DFT results

According to PBE0-D3(BJ)//ωB97X-D3(BJ), the gas-phase dissociation InMe2(StBu) → InMe(StBu) + CH3 (remark: not checked against measurements) has a dissociation energy at 0 K of 2.54 eV.

According to harmonic transition-state theory on r²SCAN+rVV10//rev-vdW-DF2, SiH3Cl* → SiH2Cl* + H* on O-precovered, Si-terminated tetragonal MoSi2(112) (12.1 O/nm²) (1.24 nm² surface supercell) (remark: the same calculation in rev-vdW-DF2 missed its lab check on clean surfaces' barriers; the surface itself rearranges; the layer has a lower arrangement that the search missed; may include a further rebuilding of the surface) has a log10(k_f/s⁻¹) at 200 °C of -3.1, a log10(k_f/s⁻¹) at 300 °C of -0.4, a log10(k_f/s⁻¹) at 400 °C of 1.6 and a log10(k_rev/s⁻¹) at 300 °C, per site at unit coverages of -2.7.